Simulation summary

| Crystal | Symmetry | System | Theory | Remark | Result |
|---|---|---|---|---|---|
| CaPtSn | No. 62 | r2SCAN-relaxed structure, b < a < c | r2SCAN with spin–orbit coupling + Boltzmann transport with a constant mean free path | the same calculation in r2SCAN missed its lab check; the mean Hall coefficient's sign depends on the scattering that is assumed | n<sub>H</sub>(295 K) from the magnitude of the mean Hall coefficient 7.17 ×10²² cm⁻³; μ<sub>H</sub>(295 K) per nm of mean free path 0.411 cm² V⁻¹ s⁻¹ |
| Sr<sub>2</sub>Au<sub>6</sub>Ga<sub>3</sub> | No. 167 | geometry optimized at the r²SCAN level | LAK + Boltzmann transport with a constant mean free path | the same calculation in r2SCAN missed its lab check | n<sub>H</sub>(295 K) from the magnitude of the mean Hall coefficient 0.698 ×10²² cm⁻³; μ<sub>H</sub>(295 K) per nm of mean free path 3.09 cm² V⁻¹ s⁻¹ |
| LaPd2Ga | Pnma | r2SCAN structure, axes c < b < a | HSE06 + Boltzmann transport with a constant mean free path | the same calculation in r2SCAN missed its lab check | n<sub>H</sub>(295 K) from the magnitude of the mean Hall coefficient 4.97 ×10²² cm⁻³; μ<sub>H</sub>(295 K) per nm of mean free path 0.519 cm² V⁻¹ s⁻¹ |
| BaRu<sub>3</sub>Sn<sub>6</sub> | No. 63 | crystal structure from r2SCAN, cell edges c, a, b in order of increasing length | LAK + Boltzmann transport with a constant mean free path | the same calculation in r2SCAN missed its lab check; so anisotropic that a polycrystal's value can lie far from the mean | n<sub>H</sub>(295 K) from the magnitude of the mean Hall coefficient 0.926 ×10²² cm⁻³; μ<sub>H</sub>(295 K) per nm of mean free path 1.83 cm² V⁻¹ s⁻¹ |
| La<sub>3</sub>Pd<sub>5</sub>Si | No. 74 | geometry optimized at the r²SCAN level, axis convention a < c < b | r2SCAN with spin–orbit coupling + Boltzmann transport with a constant mean free path | the same calculation in r2SCAN missed its lab check | n<sub>H</sub>(295 K) from the magnitude of the mean Hall coefficient 1.28 ×10²² cm⁻³; μ<sub>H</sub>(295 K) per nm of mean free path 1.56 cm² V⁻¹ s⁻¹ |
| Pd<sub>5</sub>HgAs | No. 123 | geometry optimized at the r²SCAN level | r2SCAN with spin–orbit coupling + Boltzmann transport with a constant mean free path | the same calculation in r2SCAN missed its lab check | n<sub>H</sub>(295 K) from the magnitude of the mean Hall coefficient 4.02 ×10²² cm⁻³; μ<sub>H</sub>(295 K) per nm of mean free path 1.12 cm² V⁻¹ s⁻¹ |
| SrCu<sub>2</sub>Sn<sub>2</sub> | No. 12 | structure optimized with r2SCAN, axes chosen so that a > c > b | HSE06 + Boltzmann transport with a constant mean free path | the same calculation in r2SCAN missed its lab check | n<sub>H</sub>(295 K) from the magnitude of the mean Hall coefficient 2.76 ×10²² cm⁻³; μ<sub>H</sub>(295 K) per nm of mean free path 1.41 cm² V⁻¹ s⁻¹ |
| Ti<sub>2</sub>InC MAX phase | - | geometry optimized at the r²SCAN level | HSE06 + Boltzmann transport with a constant mean free path | the same calculation in r2SCAN missed its lab check; the mean Hall coefficient's sign depends on the scattering that is assumed; so anisotropic that a polycrystal's value can lie far from the mean | n<sub>H</sub>(295 K) from the magnitude of the mean Hall coefficient 13.4 ×10²² cm⁻³; μ<sub>H</sub>(295 K) per nm of mean free path 0.233 cm² V⁻¹ s⁻¹ |
| LaRhGe<sub>3</sub> | No. 107 | geometry optimized at the r²SCAN level | LAK + Boltzmann transport with a constant mean free path | the same calculation in r2SCAN missed its lab check | n<sub>H</sub>(295 K) from the magnitude of the mean Hall coefficient 4.28 ×10²² cm⁻³; μ<sub>H</sub>(295 K) per nm of mean free path 0.753 cm² V⁻¹ s⁻¹ |
| LuNiGe | Pnma | r2SCAN structure, axes b < a < c | LAK + Boltzmann transport with a constant mean free path | the same calculation in r2SCAN missed its lab check; so anisotropic that a polycrystal's value can lie far from the mean | n<sub>H</sub>(295 K) from the magnitude of the mean Hall coefficient 2.31 ×10²² cm⁻³; μ<sub>H</sub>(295 K) per nm of mean free path 1.67 cm² V⁻¹ s⁻¹ |
| Hf6NiSb2 | P-62m | r2SCAN structure | r2SCAN + Boltzmann transport with a constant mean free path | this method missed its lab check; so anisotropic that a polycrystal's value can lie far from the mean | n<sub>H</sub>(295 K) from the magnitude of the mean Hall coefficient 0.283 ×10²² cm⁻³ |
| L12 MgAg<sub>3</sub> | - | geometry optimized at the r²SCAN level | LAK + Boltzmann transport with a constant mean free path | the same calculation in r2SCAN missed its lab check | n<sub>H</sub>(295 K) from the magnitude of the mean Hall coefficient 19.4 ×10²² cm⁻³; μ<sub>H</sub>(295 K) per nm of mean free path 0.373 cm² V⁻¹ s⁻¹ |
| LuRhIn | No. 62 | r2SCAN-relaxed structure, b < a < c | r2SCAN with spin–orbit coupling + Boltzmann transport with a constant mean free path | the same calculation in r2SCAN missed its lab check; so anisotropic that a polycrystal's value can lie far from the mean | n<sub>H</sub>(295 K) from the magnitude of the mean Hall coefficient 1.96 ×10²² cm⁻³; μ<sub>H</sub>(295 K) per nm of mean free path 1.78 cm² V⁻¹ s⁻¹ |
| La<sub>3</sub>Pd<sub>4</sub>Si<sub>4</sub> | No. 71 | r2SCAN-optimized geometry with lattice parameters a < b < c | r2SCAN + Boltzmann transport with a constant mean free path | this method missed its lab check; so anisotropic that a polycrystal's value can lie far from the mean | n<sub>H</sub>(295 K) from the magnitude of the mean Hall coefficient 4.78 ×10²² cm⁻³; μ<sub>H</sub>(295 K) per nm of mean free path 0.775 cm² V⁻¹ s⁻¹ |
| Li<sub>2</sub>AgGe | No. 166 | geometry optimized at the r²SCAN level | r2SCAN with spin–orbit coupling + Boltzmann transport with a constant mean free path | the same calculation in r2SCAN missed its lab check; so anisotropic that a polycrystal's value can lie far from the mean | n<sub>H</sub>(295 K) from the magnitude of the mean Hall coefficient 1.46 ×10²² cm⁻³; μ<sub>H</sub>(295 K) per nm of mean free path 1.86 cm² V⁻¹ s⁻¹ |
| tetragonal BaNi<sub>2</sub>As<sub>2</sub> | No. 139 | geometry optimized at the r²SCAN level | r2SCAN with spin–orbit coupling + Boltzmann transport with a constant mean free path | the same calculation in r2SCAN missed its lab check; so anisotropic that a polycrystal's value can lie far from the mean | n<sub>H</sub>(295 K) from the magnitude of the mean Hall coefficient 13.3 ×10²² cm⁻³; μ<sub>H</sub>(295 K) per nm of mean free path 0.401 cm² V⁻¹ s⁻¹ |
| CaCu2Sn2 | C2/m | r2SCAN structure, axes b < c < a | r2SCAN with spin–orbit coupling + Boltzmann transport with a constant mean free path | the same calculation in r2SCAN missed its lab check | n<sub>H</sub>(295 K) from the magnitude of the mean Hall coefficient 2.80 ×10²² cm⁻³; μ<sub>H</sub>(295 K) per nm of mean free path 1.46 cm² V⁻¹ s⁻¹ |
| TaPt3 | Pmmn | r2SCAN structure, axes a < c < b | r2SCAN with spin–orbit coupling + Boltzmann transport with a constant mean free path | the same calculation in r2SCAN missed its lab check; so anisotropic that a polycrystal's value can lie far from the mean | n<sub>H</sub>(295 K) from the magnitude of the mean Hall coefficient 2.21 ×10²² cm⁻³; μ<sub>H</sub>(295 K) per nm of mean free path 1.53 cm² V⁻¹ s⁻¹ |
| LaMgRh | No. 62 | r2SCAN-relaxed structure, b < a < c | r2SCAN with spin–orbit coupling + Boltzmann transport with a constant mean free path | the same calculation in r2SCAN missed its lab check; so anisotropic that a polycrystal's value can lie far from the mean | n<sub>H</sub>(295 K) from the magnitude of the mean Hall coefficient 1.84 ×10²² cm⁻³; μ<sub>H</sub>(295 K) per nm of mean free path 1.20 cm² V⁻¹ s⁻¹ |
| Li<sub>5</sub>Tl<sub>2</sub> | No. 166 | geometry optimized at the r²SCAN level | PBEsol + Boltzmann transport with a constant mean free path | the same calculation in r2SCAN missed its lab check | n<sub>H</sub>(295 K) from the magnitude of the mean Hall coefficient 5.81 ×10²² cm⁻³; μ<sub>H</sub>(295 K) per nm of mean free path 0.856 cm² V⁻¹ s⁻¹ |
| L12 TaIr<sub>3</sub> | - | geometry optimized at the r²SCAN level | PBEsol + Boltzmann transport with a constant mean free path | the same calculation in r2SCAN missed its lab check | n<sub>H</sub>(295 K) from the magnitude of the mean Hall coefficient 7.98 ×10²² cm⁻³; μ<sub>H</sub>(295 K) per nm of mean free path 0.599 cm² V⁻¹ s⁻¹ |
| YRu<sub>4</sub>Sn<sub>6</sub> | No. 121 | geometry optimized at the r²SCAN level | PBEsol + Boltzmann transport with a constant mean free path | the same calculation in r2SCAN missed its lab check | n<sub>H</sub>(295 K) from the magnitude of the mean Hall coefficient 1.19 ×10²² cm⁻³; μ<sub>H</sub>(295 K) per nm of mean free path 1.34 cm² V⁻¹ s⁻¹ |
| Y4PdGa12 | Im-3m | r2SCAN structure | r2SCAN with spin–orbit coupling + Boltzmann transport with a constant mean free path | the same calculation in r2SCAN missed its lab check | n<sub>H</sub>(295 K) from the magnitude of the mean Hall coefficient 0.775 ×10²² cm⁻³; μ<sub>H</sub>(295 K) per nm of mean free path 3.01 cm² V⁻¹ s⁻¹ |
| LaRu<sub>2</sub>Si<sub>2</sub> | No. 139 | geometry optimized at the r²SCAN level | PBEsol + Boltzmann transport with a constant mean free path | the same calculation in r2SCAN missed its lab check; so anisotropic that a polycrystal's value can lie far from the mean | n<sub>H</sub>(295 K) from the magnitude of the mean Hall coefficient 2.27 ×10²² cm⁻³; μ<sub>H</sub>(295 K) per nm of mean free path 1.68 cm² V⁻¹ s⁻¹ |